First-principles data

Crystal & Space group & Functional & Interband part of Im ε(ω) at a photon energy of 0.5 eV & Interband part of Im ε(ω) at a photon energy of 0.75 eV & Interband part of Im ε(ω) at a photon energy of 1 eV & Interband part of Im ε(ω) at a photon energy of 1.25 eV & Interband part of Im ε(ω) at a photon energy of 1.5 eV & Interband part of Im ε(ω) at a photon energy of 2 eV \\
\hline
Ba6Au5As & Immm & r²SCAN & 52 & 24 & 12 & 9.5 & 9.3 & 8.6 \\